First-principles data

r²SCAN run on V2Sr2BaO8 (R3m, rhombohedral) (remark: doubtful: the cell and its end members may not have kept one structure) finished: energy of mixing from Ba3V2O8 and Sr3V2O8 in the R-3m structure = 17.66 meV/atom